Task: estimate the r2SCAN meta-GGA result for scandium-site lithium (Li_Sc) in zircon scandium vanadate (substituted fraction x = 1/6).
Answer: substitutional energy 9.9 eV

Q: What does r2SCAN meta-GGA give for aluminum-site germanium (GeAl) (next to 6 Al, 4 Pt and 4 Rh) in tetragonal RhPtNiAl3 (space group P4mm) (substituted fraction x = 1/12)?
A: The density of electronic states g(E) within roughly 0.4 eV on either side of the Fermi level is 0.389 states/eV per atom.

Task: estimate the r2SCAN meta-GGA result for a (010) slab of orthorhombic Rh2CoCu2Al5 (space group Amm2) (6.3-Å-thick slab) (remark: doubtful).
Answer: γ_surf 1.6 J/m2

Task: estimate the DFT (PBEsol) result for gallium-site aluminum (AlGa) in cubic W3Ga (space group Pm-3n) (substituted fraction x = 1/8).
Answer: substitutional energy -0.4 eV

Q: What does r2SCAN+SOC give for yttrium-site hafnium (HfY) in hexagonal YNi2Zn3 (space group P6/mmm) (substituted fraction x = 1/6)?
A: The substitutional energy is 0.7 eV.

Task: estimate the PBEsol+DMFT result for the (110) surface of Ti2TaGe (space group P4/mmm) (4.7 Å film).
Answer: maximum long-time d-shell magnetic moment in the paramagnetic phase 0.299 Bohr magnetons, largest instantaneous d-electron local moment 1.644 Bohr magnetons and effective mass enhancement 1.189

Q: What does optB88-vdW give for selenium-site tellurium (TeSe) in tetragonal Cd2SSe (space group P-4m2) (substituted fraction x = 1/8) (remark: doubtful: it includes the strain energy of another functional's geometry)?
A: The substitutional energy is 0.5 eV.

Task: estimate the HSE06 hybrid DFT result for orthorhombic La4NiPt5Mn2Si8 (space group Fmm2).
Answer: computed E_gap 0.0 eV

Q: What does r2SCAN meta-GGA give for V4NiGa (space group Cmmm)?
A: The computed E_gap is 0.0 eV.

Task: estimate the HSEsol result for triclinic ZrSe2Br2 (space group P-1) (remark: doubtful).
Answer: CBM effective mass 1.91 m₀

Q: What does TASK give for a neutral bromine-site vacancy (VBr) in rhombohedral CsSrBr3 (cesium strontium bromide) (space group R-3) (supercell of 30 atoms)?
A: The total spin magnetic moment of the cell is 1.004 Bohr magnetons and the maximum site-projected spin moment is 0.043 Bohr magnetons.

Q: What does r2SCAN+D3(BJ) give for an ultrathin sheet of monoclinic N2SI2 (space group P2_1/c) (layer count 2)?
A: The CBM effective mass is 1.58 m₀.